Compound  System  Theory  Remark  Isotropic ³¹P hyperfine coupling a [MHz]  Axial ³¹P hyperfine coupling b (A∥ = a + 2b) [MHz]
ZB indium phosphide  Ge_P defect, charge 0, spin 1/2, about C1 symmetry, nucleus: P with 4 In at 2.55 to 2.57 Å, 4.25 Å from the atom with the most spin  r2SCAN on HSE06 geometries  sensitive to the k-mesh; the isotropic part lacks core polarization  22.6  16.7
zinc-blende gallium phosphide  Cd_Ga-Cd_Ga pair, charge -1, spin 1/2, about C2v symmetry, nucleus: P with 2 Ga at 2.30 Å and 2 Cd at 2.52 Å, with the most spin  HSE  the isotropic part lacks core polarization  73.1  130